Computed values

intermetallic TiIrPtZn (I-4m2) / r²SCAN / absorption cross section per particle volume (C_abs/V) for a small sphere immersed in water, 400 to 700 nm 9.4 μm²/μm³ / absorption cross section per particle volume (C_abs/V) for a small sphere immersed in water, 700 to 1350 nm 3.9 μm²/μm³